crystal	system	method	remark	out-of-plane IR intensity per cell [km/mol]
otherwise H-saturated Si(110) surface	band of the torsion of SiH bonded to Ge (mixed with the bend of H bonded to two Si; one mode per cell) at the reacting site after the step SiH2Cl* → SiH* + HCl(g) (at two bonded surface atoms (Ge-SiH2Cl and Ge-H)), A_cell = 1.3 nm²	r2SCAN+rVV10	not checked against measurements; this method's intensities are noisy on Si and Ge, and weak ones by twofold or more; the product may have lower forms	1.3
a-SiO2 surface at a coverage of 4.1 OH/nm²	band of the skeletal bend at CH bonded to two C (mixed with the C-C stretch of CH bonded to two C; skeletal bend at C bonded to two C and Si; the highest in wavenumber of 3 such; one mode per cell) at the reacting site after the step O-H* + SiPh(OMe)3 → O-SiPh(OMe)2* + MeOH, A_cell = 1.5 nm²	PBEsol	not checked against measurements; one small patch, and a learned potential made the glass; the product may have lower forms	8.3